a stack of HfO2/SiO2 on Si(001) (model 2) (interface 3, the second interface of SiO2 with HfO2) was studied in TASK (remark: one small model of the interface; the same calculation in HSE06 missed its lab check), where its valence-band-edge difference, amorphous SiO2 minus amorphous HfO2 equals -0.84 eV and its conduction-band discontinuity ΔEc, amorphous HfO2 minus amorphous SiO2 equals -2.34 eV.